Simulation summary

r2SCAN+D3(BJ)-ATM run on ordered ZnSnP1.5Sb0.5 (C2, No. 5), bismuth substituting for antimony, substitution level 1/4 (remark: doubtful: it includes the strain energy of another functional's geometry) finished: substitutional energy = 0.45 eV